First-principles data

| Compound | Case | Theory | Remark | out-of-plane distance between metal-ion layers 1 and 2, numbered from the positively poled face [Å] | out-of-plane distance between metal-ion layers 2 and 3, numbered from the positively poled face [Å] | out-of-plane distance between metal-ion layers 3 and 4, numbered from the positively poled face [Å] | out-of-plane distance between metal-ion layers 4 and 5, numbered from the positively poled face [Å] | out-of-plane distance between metal-ion layers 5 and 6, numbered from the positively poled face [Å] | out-of-plane distance between metal-ion layers 6 and 7, numbered from the positively poled face [Å] |
|---|---|---|---|---|---|---|---|---|---|
| free-standing (101) slab of polar orthorhombic (Pca21) ZrO2 with 8 cation layers | c as the polar axis, uptake of 5 H2O per surface in a 37 Å² cell | r2SCAN+rVV10 | not checked against measurements; it may have no barrier to the lower form; only metastable | 1.667 | 1.884 | 1.855 | 1.844 | 1.850 | 1.848 |